Crystal & System & Theory & Remark & Result \\
\hline
Si DB (N_3 back-bonds) with added S near the SiO$_{2}$/Si$_{3}$N$_{4}$ interface & 6.8 Å into the a-Si$_{3}$N$_{4}$ from interface 1 & HSE06 & one site in one model; a metastable level; the glass itself may hold the carrier; a lower structure may be missing; the passivant also bonds to other atoms; the passivant doesn't stay bonded at the defect; the defect moves or rebonds away from this site; its rebonding leaves an atom further out short of a bond; this method missed its lab check & (+3/+2) charge transition level above the VBM of amorphous Si$_{3}$N$_{4}$ 0.93 eV \\
nitrogen vacancy near the a-Al$_{2}$O$_{3}$/a-Si$_{3}$N$_{4}$ interface & 1.2 Å deep in the a-Si$_{3}$N$_{4}$ layer measured from interface 2, bonded to 3 Si & HISS & one site in one model; the defect moves or rebonds away from this site; the same calculation in HSE06 missed its lab check & (+1/-1) charge transition level above the VBM of amorphous Si$_{3}$N$_{4}$ 2.83 eV \\